## RuYSi (#129), on the lattice of YNiSi
DFT-PBEsol results
resistivity from phonons at 300 K (in the basal plane): 30.75 μΩ cm
resistivity from phonons at 300 K (along c): 33.13 μΩ cm
electron-phonon coupling constant λ: 0.392
electrons' mean free path at 300 K: 4.397 nm

## IrPt2Pd (P4/mmm), on the lattice of CoPt2Pd
DFT (LDA) results
remark: doubtful
density of states within about 0.2 eV of the Fermi level: 1.575 states/eV per atom